DFT results

At the BEEF-vdW level, In4Sb3Bi (space group P-43m) (+4.5% biaxial strain in the (001) plane, other dimensions held) (remark: without LO-TO splitting) shows a top zone-centre optical mode of 133 cm⁻¹. At the SG4 level, Ta2V3Mn (space group R-3m) shows an average DOS within approximately ±0.2 eV of the Fermi level of 0.458 states/eV per atom.